DFT results

Compound; Space group; Case; Theory; Result
barium gold zinc arsenide Ba3Au2Zn2As4; No. 164; point defect v_As (q = 0) (3-fold site), 33-atom supercell; AM05; calculated energy separation between the highest filled and lowest empty states 0.000 eV
scandium silver germanide ScAgGe; No. 187; (11-20) facet, 10.8 Å thick film; r²SCAN; DOS within ~0.2 eV of EF 0.458 states/eV per atom
intermetallic ScZrRuIr; No. 44; -; PBEsol; volume 16.6 Å³/atom
Sc2Ir5P2; P4/mmm; -; r²SCAN; "cell parameter a 4.005 angstrom; unit cell dimension c 8.435 angstrom"
V2WRh; P4/mmm; (110) surface, 6.4 Å film; PBEsol; surface energy per unit area 2.88 J/m2
Ba8Au2P2TeSeS2; No. 6; -; PET-OMAD-S (machine-learned potential); bulk modulus K 34 GPa
VMoMnFeAl; No. 160; point defect Va_Mn (q = 0), 35-atom supercell; r²SCAN; "mean radial displacement of the defect's first coordination shell (positive outward) -0.054 angstrom; maximum atomic displacement in the host lattice 0.086 angstrom"
iridium nickel germanide IrNi2Ge; No. 123; point defect v_Ge (q = 0), 32-atom supercell; PBEsol; "DOS within ~0.4 eV of EF 1.041 states/eV per atom; spin polarization near EF -6.43 %; net spin magnetic moment per cell 2.641 μB; largest on-site spin moment 0.191 μB"